Compound, Space group, Method, Incompressibility [GPa]
Li2HgSiSeTe3, P1, PET-OMAD-S (machine-learned potential), 17